First-principles data

| compound | case | method | Se 4p share of the orbital emptied by vertical ionization [%] | root-mean-square radius of the orbital emptied by vertical ionization [Å] |
|---|---|---|---|---|
| gaseous Se2 | name: diselenium | ωB97M-V//ωB97X-D3(BJ) | 100 | 1.8 |